Computed values

We ran r2SCAN+rVV10 on wurtzite AlN with Ca on 8.33% of the cation sites and V on 4.17% of the cation sites (stress-free, one quasi-random Al42Ca4V2N48 cell) and found that its mean Born effective charge of N, ⊥ c is -2.57 e and its mean c-axis Born effective charge of N is -2.73 e.
We ran r2SCAN+rVV10 on polar o-Hf₀.₅Zr₀.₅O₂ with 6.25% of the cations replaced by Er and 1.56% of the O sites left vacant as compensation ((111) film, -2% biaxial strain, one Hf₁₅Zr₁₅Er₂O₆₃ SQS) and found that its ρ is 8.444 g/cm3 and its ω_eff of the polar phonons is 315 1/cm.
We ran optB88-vdW//r2SCAN+rVV10 on RuO4 adsorbed on a full inhibitor layer of 3-hexyne (bound by hexyne → C6H9* + ½ H2; 3.2 per nm²) on Ru (0001), bare (in-plane cell area 1.57 nm²) (remark: not checked against measurements; the adsorbed precursor is ionized, so this holds only at about one per cell) and found that its ΔE_ads for the molecularly adsorbed state (negative = stable) is -1.08 eV.
We ran transition-state theory with Eckart tunneling on ωB97M-V//ωB97X-D3(BJ) on the metathesis reaction Ta(CH₃)₃Cl₂ + Si₂H₆ → TaH(CH₃)₃Cl + SiH₃SiH₂Cl in the gas phase (remark: not checked against measurements) and found that its log₁₀ of the second-order rate constant (cm³ molecule⁻¹ s⁻¹) in the infinite-pressure limit at 100 °C is -30.3, its log₁₀ of the second-order rate constant (cm³ molecule⁻¹ s⁻¹) in the infinite-pressure limit at 200 °C is -27.0, its log₁₀ of the second-order rate constant (cm³ molecule⁻¹ s⁻¹) in the infinite-pressure limit at 300 °C is -24.7 and its log₁₀ of the second-order rate constant (cm³ molecule⁻¹ s⁻¹) in the infinite-pressure limit at 400 °C is -23.2.
When an O atom (bonded to 2 In, 1 Ga and 1 Zn; 3.09 Å from the defect) at an O vacancy (charge 0; the missing O was bonded to 3 In and 1 Ga; nearest metals In at 2.0 Å, In at 2.1 Å, In at 2.3 Å, Ga at 2.6 Å and In at 3.5 Å) in amorphous oxide with a metal composition of In:Ga:Zn = 5:1:3 is calculated with LAK on r2SCAN geometries (remark: such values missed their lab check; a learned potential made the glass; it may ionize in a larger cell), the ¹⁷O QCC (C_Q) is 1.85 MHz.
When adsorbed CO on 4H-SiC(0001):H with every surface Si site bearing one H (undissociated, 1.02 molecules/nm²) is calculated with r2SCAN+rVV10 (remark: not checked against measurements), the binding energy to the surface (negative if bound) is -0.07 eV.
When an O atom (neighbours Ga at 1.83 Å (which has 4 O), Ga at 1.93 Å (5 O), Ga at 1.99 Å (5 O); 2.71 Å from the defect) at an O vacancy (charge +2; the missing O was bonded to 1 In and 2 Ga; nearest metals In at 2.0 Å, Ga at 2.7 Å, Ga at 3.0 Å, Ga at 3.2 Å and Ga at 3.7 Å) in amorphous InGaZnO4 of low density (4.75 g/cm³) is calculated with r²SCAN (remark: such values missed their lab check; a learned potential made the glass; includes a lasting rearrangement of the glass), the ¹⁷O QCC (C_Q) is 3.72 MHz and the quadrupolar asymmetry is 0.68.
When Nb adatom on free-standing graphene with a divacancy having 4 edge C atoms substituted by O (at the highest point of the minimum-energy path through the sheet) is calculated with r2SCAN+rVV10, the E_def of the sheet is 4.59 eV.
When the bound F–vacancy pair, with the vacancy on the Si site, in orthorhombic TiSi₂ (titanium disilicide) (Cmcm, orthorhombic) (energetically preferred site on the Si sublattice) is calculated with r²SCAN (remark: not checked against measurements), the base-10 logarithm of the number of vacancies per host atom needed to bind half of the fluorine atoms at 100 °C is -32.8, the base-10 logarithm of the number of vacancies per host atom needed to bind half of the fluorine atoms at 400 °C is -18.4 and the base-10 logarithm of the number of vacancies per host atom needed to bind half of the fluorine atoms at 800 °C is -11.7.
We ran RPBE//rev-vdW-DF2 on the reaction Ir(C2H4)2(Cp)* → Ir(cyclo[CCHCHCHCH])(C2H4)2* + H* on Al/Ir-terminated IrAl(110) (remark: this method puts whole depositions too far uphill) and found that its surface reaction energy ΔE, each adsorbate in its own cell is -0.82 eV.
We ran PBEsol on r2SCAN geometries on migration of the Co interstitial in hexagonal Ti₂AlC (P6₃/mmc, hexagonal) and found that its local magnetic moment on Co in the most stable configuration is 0.0 μB.
We ran PBE0-D3(BJ)//ωB97X-D3(BJ) on the gas-phase dissociative ionization e⁻ + SiMe(OMe)3 → Si(OMe)3⁺ + CH3 + 2 e⁻ (remark: not checked against measurements) and found that its reaction threshold energy from thermochemistry at 0 K is 10.16 eV.
When a 5-layer stack of BN in Ab Ba Ac Ba Ab stacking (stacking notation starts at the bottom, capitals mark anions) is calculated with HSE06 on r2SCAN+rVV10 geometries (remark: not checked against measurements), the theoretical bandgap is 5.64 eV.
We ran CCSD(T)//ωB97X-D3(BJ) on the gas-phase dissociative electron attachment e⁻ + SnMe(NH2) → SnMe⁻ + NH2 (remark: not checked against measurements) and found that its reaction threshold energy from thermochemistry at 0 K is 2.33 eV.
When an O atom (bonded to 3 Hf at 2.06 to 2.14 Å; 5.4 Å into the monoclinic HfO2(001) from the electrode's outer plane) in a stack of (001)-oriented monoclinic HfO₂ between (001)-oriented TaC electrodes is calculated with r2SCAN ΔSCF (remark: atoms' shifts narrowly missed their lab check; one small model of the interface; the shift's zero is unsure by a few tenths of an eV), the ΔBE(O 1s) vs. the mean in monoclinic HfO₂(001) at 3–5.5 Å from the metal is -0.30 eV.
When the gas-phase reaction SiH3(NMe2) → SiH4 + MeN=CH2 is calculated with ωB97M(2)//PBE0-D3(BJ) (remark: not checked against measurements), the reaction enthalpy change, ΔH_rxn (298 K) is 135.7 kJ/mol.
We ran transition-state theory on optB88-vdW//r2SCAN+rVV10 (no better than guessing on published processes) on the initial uptake of tetrakis(dimethylamido)hafnium after the inhibitor (dimethylamino)trimethylsilane (100 Pa; a layer with a one-molecule gap in each cell wherever it stays) on uncovered W(110) compared with a NH₂/NH₃ (3:1)-terminated AlN(0001) surface, one group per top Al atom (precursor pressure of 10 Pa) (remark: r2SCAN+rVV10 missed its lab check on sticking probabilities; first steps on ideal surfaces, not a film's selectivity; this approach missed its lab check on selectivity; uptake on W(110) may be too high) and found that its log10 of the relative uptake rate on W(110) versus AlN at 150 °C is 7.1, its log10 of the relative uptake rate on W(110) versus AlN at 250 °C is 7.3 and its log10 of the relative uptake rate on W(110) versus AlN at 350 °C is 7.4.
When an isolated He⁰–Re⁰ atom pair (energies in the center-of-mass system, collision at zero impact parameter, lowest state found) is calculated with scalar-relativistic r2SCAN (remark: not checked against measurements; lacks spin-orbit coupling, which matters here), the distance of closest approach at 1 eV is 1.920 angstrom, the distance of closest approach at 3 eV is 1.524 angstrom, the distance of closest approach at 10 eV is 1.160 angstrom, the distance of closest approach at 30 eV is 0.916 angstrom and the distance of closest approach at 100 eV is 0.667 angstrom.
When AlH(CH3)2 adsorbed on Al-terminated θ-CuAl2(001) precovered with 2.2 acac per nm² (1.83 nm² cell, acac: acetylacetonate) is calculated with rev-vdW-DF2 (remark: this method missed its lab check on clean surfaces; the surface itself rearranges; the layer rearranges into a lower form than its reference), the ΔE_ads (negative for stable adsorption) is -1.42 eV.
When the reaction Hf-O + H2O → Hf-OH + H-O of one molecule with one Hf-O bond in amorphous-phase HfO₂ (breaking one 1.92 Å bond picked so that both TS and product lie low in energy, where the target Hf has 7 bonds to O and the outgoing O has 2 to Hf meeting at 113°) is calculated with PBE0-D3(BJ) on r2SCAN+rVV10 geometries (remark: not checked against measurements; a learned potential made the glass; other bonds change too; the search is unsure in glasses with a metal), the ΔE(free molecule + empty glass → pre-reaction complex) is -1.20 eV.
We ran r2SCAN-D4//ωB97X-D3(BJ) on the gas-phase electron-impact dissociative ionization AlOCl₂ + e⁻ → O⁺ + AlCl₂ + 2e⁻ (remark: not checked against measurements) and found that its reaction threshold energy from thermochemistry at 0 K is 18.28 eV.
We ran r2SCAN+rVV10 on polar orthorhombic (Pca21) ZrO2 with Ge on 6.25% of the cation sites ((001) film at +1% biaxial strain, one quasi-random Zr30Ge2O64 cell, uniform polarization reversal through the tetragonal structure) (remark: not checked against measurements; the tetragonal structure is distorted) and found that its barrier height for polarization switching is 18.4 meV per formula unit, its ΔE between final and initial polarization states, E_final − E_initial, with dopants kept on their original sites is 9.9 meV per formula unit and its switched charge density along c divided by two (P_s) is 39.1 μC/cm2.
When the ligand-loss step on Al/Sc-terminated Al₃Sc(111) (Sc(CH₃C(CH₂)CH₃)I2* → ScI₂* + CH₃C(CH₂)CH₃*) is calculated with RPBE//rev-vdW-DF2 (remark: this method puts whole depositions too far uphill), the surface reaction energy ΔE, each adsorbate in its own cell is 0.30 eV.
We ran GGA-PBEsol on cubic AuAl₂ (purple gold) (Fm-3m, cubic) (fluorite structure, uniaxial tension along [111], all other stress components relaxed) and found that its tensile stress (true) at 1% extension is 1.24 GPa, its tensile stress (true) at 2.5% extension is 3.07 GPa, its tensile stress (true) at 5% extension is 6.00 GPa, its tensile stress (true) at 7.5% extension is 8.83 GPa, its tensile stress (true) at 10% extension is 11.3 GPa and its tensile stress (true) at 12.5% extension is 13.1 GPa.
We ran PBE0-D3(BJ)//ωB97X-D3(BJ) on gaseous Ga(iPr) (name: isopropylgallium) (remark: not checked against measurements) and found that its adiabatic ionization energy is 6.91 eV.
When an N atom (bonded to 4 Si at 1.82 to 1.89 Å; 4.4 Å from the defect's centre; 1.7 Å into the amorphous Si3N4 from the interface) at an O vacancy (charge +2; 1.4 Å into the amorphous SiO2 from the interface) in a stack of SiO₂ with an underlying Si₃N₄ layer is calculated with PBEsol ΔSCF on HSE06 geometries (remark: atoms' shifts narrowly missed their lab check; one small model of the interface), the ΔE_B(N 1s) relative to the same atom in the defect-free system is 2.28 eV, the initial-state component of the N 1s CLS vs. the same atom in the defect-free cell is 2.44 eV and the final-state (screening) contribution to the N 1s binding energy shift relative to the same atom in the defect-free structure is -0.16 eV.
When the ligand transfer F* + Si(CH3)4 → CH3* + SiF(CH3)3, which hands CH3 to a top La atom (originally bonded to 9 F) on (0001) facet of LaF₃ (1.33 nm² slab cell) is calculated with transition-state theory on HSE06-D3(BJ)//r2SCAN+rVV10 (remark: r2SCAN+rVV10 missed its lab check on barriers), the log10 r (r in s⁻¹ per free site) from the gas phase at 1 Torr, 150 °C is -18.2, the log10 r (r in s⁻¹ per free site) from the gas phase at 1 Torr, 250 °C is -14.6, the log10 r (r in s⁻¹ per free site) from the gas phase at 1 Torr, 350 °C is -12.1, the log10(k/s⁻¹) from the adsorbed state at 150 °C is -13.2, the log10(k/s⁻¹) from the adsorbed state at 250 °C is -8.4 and the log10(k/s⁻¹) from the adsorbed state at 350 °C is -5.1.
When Ru-site Ti at the (110) generalized stacking fault, at the energy maximum along the [001] slip path, in cubic RuAl (ruthenium aluminide) (Pm-3m, cubic) is calculated with r²SCAN (remark: not checked against measurements; the reference site may not be converged; this method probably overstates the magnetism; the straight path's top, though a path that relaxes sideways is lower), the segregation energy at the site closest to the fault plane (negative = bound) is 0.008 eV and the ΔE_seg (most favorable site near the fault, negative = segregation favored) is -0.105 eV.
We ran r2SCAN-D4//ωB97X-D3(BJ) on dissociative electron attachment to gas-phase SnCl₃(OH) forming OH⁻ and SnCl₃ (remark: not checked against measurements) and found that its reaction threshold energy from thermochemistry at 0 K is 1.82 eV.
When CH3CH2CH2CH3 adsorbed on Si-terminated CoSi2(111) is calculated with rev-vdW-DF2, the intramolecular C–C bond length of the adsorbed species is 1.53 angstrom.
When the reaction Ru(C6H6)(chd) → Ru(C6H6)* + chd (Ru(C6H6)(chd) = (benzene)(1,3-cyclohexadiene)ruthenium) on non-crystalline Ta₂O₅ with 4.7 surface OH groups per square nanometer (in-plane cell area 1.27 nm², pressure of the gas 10 Pa) is calculated with transition-state theory on ωB97M-V//r2SCAN+rVV10 (remark: r2SCAN+rVV10 missed its lab check on sticking probabilities; a lower path may exist; one patch of a glass that a learned potential made; the saddle may be that of another motion; the slab has a lower form; with estimated vibrations), the decadic logarithm of the rate coefficient in s⁻¹ for reaction out of the adsorbed state at 250 °C is -10.3.
When Ti on In's site in InAl7N8 (Cm) (an ordered alloy) is calculated with r²SCAN, the QTAIM charge of the Ti atom with the defect in the +1 charge state is 2.05 e.